First-principles data

Formula  System  Theory  Remark  Se 3d core-level shift vs. H2Se gas (solid BE from the a-Si3N4 VBM, gas BE from the vacuum level) [eV]
SiO2 with an underlying Si3N4 layer  added Se atom (bonded to 2 Si at 2.19 to 2.23 Å with an angle of 98°; 5.6 Å into the amorphous Si3N4 from the interface) at an N dangling bond (backed by two Si) with Se in place of the N (charge 0; 5.6 Å into the amorphous Si3N4 from the interface) in a stack  PBEsol ΔSCF on HSE06 geometries  atoms' shifts narrowly missed their lab check; one small model of the interface  -8.62